Calculated properties

Compound  Symmetry  Theory  Largest lasting magnetic moment of any d shell in the paramagnetic regime [μB]  max. instantaneous d moment [μB]
Mg3VO4  No. 13  PBEsol+DMFT  2.907  2.983